Simulation summary

* V-Cr-Ga compound V6CrGa [Pm-3, No. 200]: DFT-r2SCAN shear modulus 90 GPa, Young's modulus 230 GPa
* RuGe4 [I4/mcm]: DFT-r2SCAN bulk modulus 91 GPa